We ran DFT (PBE) on MnFe3 [P-6m2] and found that its density of states within about 0.2 eV of the Fermi energy is 1.171 states/eV per atom and its average Fermi velocity is 3.283 10⁵ m/s.